DFT results

| formula | symmetry | method | remark | magnetic moment per atom [μB per atom] |
|---|---|---|---|---|
| MoNb2O7 | P21/c, No. 14 | HSE06+D3 | - | 0.0 |
| Cu9Pb2O8 | P-1, No. 2 | r2SCAN+U+rVV10 | the magnetic order is undecided | 0.1 |